DFT results

According to r²SCAN + SOC, BiSbS3 (Pnma, no. 62) has a valence-band spin-splitting energy of 0.00 meV, a valence-band spin-splitting coefficient α of 0.00 eV Å, a magnitude of the conduction-band spin splitting of 0.00 meV and a spin-splitting parameter α of the conduction band of 0.00 eV Å. According to r²SCAN+rVV10, C8H8N2O2S4Zn (P-1) has a convex hull distance ΔE_hull of 345 meV/atom, an E_coh of 4.48 eV atom⁻¹ and a density ρ of 1.98 g/cm3. According to r²SCAN, Nb4InC2N (P-6m2, no. 187) (remark: metallic, and in good metals electrons carry most of the heat) has a bulk/shear modulus ratio of 1.69, a longitudinal acoustic velocity of 6.84 km/s, a sound velocity vT (shear mode) of 3.94 km/s, an average sound velocity of 4.37 km/s, a Debye temperature (ΘD) of 546 K and an amorphous limit of the lattice thermal conductivity of 1.4 W m⁻¹ K⁻¹. According to r²SCAN+U, MgCr4O8 (R-3m) has an ωp of 0.67 eV, a vF,rms of 1.23 ×10⁵ m/s, a λ × ρ0 of 148 ×10⁻¹⁶ Ω m², a ħω_p,min of 0.05 eV, a largest principal plasma frequency of 0.81 eV and a product of bulk resistivity and mean free path (ρ0λ) along the optimal axis of 99.2 ×10⁻¹⁶ Ω m². According to r²SCAN, Ba8Pt2Ag3 (C2/m) has a computed bandgap energy of 0.00 eV. According to r²SCAN, Y3ZrPt12 intermetallic (P4/mmm, no. 123) has a ΔHf of -1.08 eV atom⁻¹. According to r²SCAN, Hf2Cu2Sn intermetallic (Cmmm, no. 65) has an electron occupation of the 5d subshell per hafnium atom of 3.2, an occupied Hf 5d band center relative to the Fermi level of -2.32 eV, an electron occupation of the 3d subshell per copper atom of 9.6, an occupied Cu 3d band center relative to the Fermi level of -3.72 eV, an electron occupation of the 5s subshell per tin atom of 1.3 and an occupied Sn 5s band center relative to the Fermi level of -8.19 eV. According to r²SCAN+rVV10, La6SiSb2S3 (C2/m) has a volume per atom of 29.3 A^3/atom. At the r²SCAN+U level, SrCuNi2F8 (Cmmm) shows a volume per atom of 13.1 A^3/atom. At the r²SCAN level, Ca2NiRh3Ga4 intermetallic (P-4m2, no. 115) shows an ωp of 4.13 eV, a vF,rms of 5.64 ×10⁵ m/s, a λ × ρ0 of 16.7 ×10⁻¹⁶ Ω m², a ħω_p,min of 3.35 eV, a largest principal plasma frequency of 4.47 eV and a product of bulk resistivity and mean free path (ρ0λ) along the optimal axis of 14.3 ×10⁻¹⁶ Ω m². According to r²SCAN+U+rVV10 shifted to the HSE06 gap, the rubidium vanadium chloride Rb2VCl4 (I4/mmm, no. 139) has a direct absorption onset at α = 1 μm⁻¹ of 5.46 eV, a computed absorption onset relative to the band gap of 1.43 eV, a direct absorption onset at α = 10 μm⁻¹ of 5.54 eV, a coefficient of direct absorption for 589 nm light of 0.00 per μm and an ideal solar conversion efficiency of a 0.5 micron thick PV cell without phonon-assisted absorption of 0.0 %. At the r²SCAN+rVV10 level, the barium mercury gallium bromide BaHgGa2Br8 (R-3, no. 148) shows a volume per atom of 34.4 A^3/atom. At the r²SCAN level, the cobalt aluminum germanide Co4AlGe3 (R3, no. 146) shows a nearest-neighbour bond length d(Co–Ge) of 2.34 Å and a nearest-neighbour bond length d(Co–Al) of 2.41 Å. At the r²SCAN level, Fe5Ni3 intermetallic (Fmmm, no. 69) shows a CIE 1976 lightness of 82, an a* (CIELAB colour) of 0.00, a yellowness (b*) of 2 and a C*ab of 2. According to r²SCAN, the nickel platinum selenide Ni4PtSe8 (C2/m, no. 12) has an average Bader volume of Ni of 10.5 Å³, an average Bader volume of Pt of 18.2 Å³ and an average Bader volume of Se of 22.8 Å³. At the r²SCAN+rVV10 level, BaCuSbSe3 (Pbam, no. 55) shows a mh* along b of 1.4 m₀, an effective hole mass along the crystallographic c axis of 2.5 m₀ and a hole effective mass along a of 7.9 m₀. According to r²SCAN, MnCu5Zn6 intermetallic (Immm, no. 71) (remark: metallic, and in good metals electrons carry most of the heat) has a bulk/shear modulus ratio of 3.13, a longitudinal acoustic velocity of 4.62 km/s, a sound velocity vT (shear mode) of 2.19 km/s, an average sound velocity of 2.46 km/s, a Debye temperature (ΘD) of 314 K and an amorphous limit of the lattice thermal conductivity of 0.92 W m⁻¹ K⁻¹. At the r²SCAN+rVV10 level, SrNiBi2 intermetallic (C2/m, no. 12) shows an interband imaginary permittivity ε″ at 3 eV of 6.3 and an interband imaginary permittivity ε″ at 5 eV of 8.5. According to r²SCAN + SOC, RbTlUO4 (I4mm) has a r2SCAN band gap with spin-orbit coupling of 1.60 eV. According to r²SCAN+rVV10, Hf4SiTe5 (C2/m) has a volume per atom of 26.4 A^3/atom. At the r²SCAN level, La3Ir2PdSn3 intermetallic (P-62m, no. 189) shows an elastic modulus c11 of 157 GPa, an elastic modulus c12 of 69.2 GPa, an elastic modulus c13 of 78.0 GPa, an elastic modulus c33 of 165 GPa and an elastic modulus c44 of 49.4 GPa. At the r²SCAN+rVV10 level, K4P21I (Cmcm, no. 63) shows a convex hull distance ΔE_hull of 0.0 meV/atom, an E_coh of 3.42 eV atom⁻¹, a density ρ of 2.29 g/cm3 and a formation energy E_f calculated with spin–orbit coupling (SOC) of -0.354 eV atom⁻¹. According to r²SCAN, Sr2MgZn6 (P-3m1) has a volume per atom of 21.5 A^3/atom. According to r²SCAN, the molybdenum nickel phosphide MoNiP (Pnma, no. 62) has a CIE 1976 lightness of 76, an a* (CIELAB colour) of 1, a yellowness (b*) of 0.00 and a C*ab of 1. At the r²SCAN level, Ta4NiIr intermetallic (I422, no. 97) shows a CIE 1976 lightness of 80, an a* (CIELAB colour) of 1, a yellowness (b*) of 1 and a C*ab of 1. At the r²SCAN+rVV10 level, the magnesium antimonide Mg3Sb2 (R-3c, no. 167) shows an absolute value of eQV_zz/h at the antimony nucleus of 11.7 MHz and a frequency of the uppermost Sb NQR line of 3.52 MHz. At the r²SCAN+rVV10 level, the tantalum nickel telluride TaNiTe5 (Cmcm, no. 63) shows an elastic modulus c11 of 114 GPa, an elastic modulus c12 of 9.6 GPa, an elastic modulus c13 of 27.8 GPa, an elastic modulus c22 of 37.7 GPa, an elastic modulus c23 of 18.9 GPa and an elastic modulus c33 of 130 GPa. According to r²SCAN, Ba2Zn(BO3)2 (C2/m, no. 12) has an electron occupation of the 2p subshell per oxygen atom of 5.2 and a band center ε_2p − E_VBM of occupied O states of -2.46 eV. At the r²SCAN level, CuZnAs2O7 (P21/c, no. 14) shows a nearest-neighbour bond length d(As–O) of 1.65 Å, a nearest-neighbour bond length d(Cu–O) of 1.92 Å and a nearest-neighbour bond length d(Zn–O) of 2.00 Å. At the r²SCAN level, Rb2Sr2(CO3)3 (I213, no. 199) shows a band gap pressure coefficient of 143 meV/GPa, a computed volume deformation potential of the band gap aV of -6.64 eV, a computed hydrostatic deformation potential of the lowest direct gap (dE/d ln V) of -6.62 eV and an inverse volume compressibility of 46.4 GPa. According to r²SCAN+rVV10 shifted to the HSE06 gap, C10H8ClN3O4 (P-1) has a long-wavelength index of refraction of 1.90, an electronic contribution to the dielectric constant of 3.60, a refractive index at 589 nm of 2.07, a long-wavelength Δn of 0.665, a Δn(589 nm) of 0.988 and a direct absorption onset at α = 1 μm⁻¹ of 2.70 eV. According to r²SCAN, UMnAsN (P4/nmm, no. 129) has an absolute value of eQV_zz/h at the arsenic nucleus of 8.70 MHz, a frequency of the uppermost As NQR line of 4.35 MHz, an electric field gradient Vzz at N of -0.13 ×10²¹ V/m², a N quadrupolar asymmetry parameter ηQ of 0.90, an absolute value of eQV_zz/h at the nitrogen nucleus of 0.066 MHz and a frequency of the uppermost N NQR line of 0.064 MHz.